Calculated properties

HSE run on Ba2TiPbO6 (space group Fm-3m) finished: mean electron mass = 0.37 m_e
r²SCAN run on AsPZn (space group I212121, no. 24) finished: mean electron mass = 0.23 m_e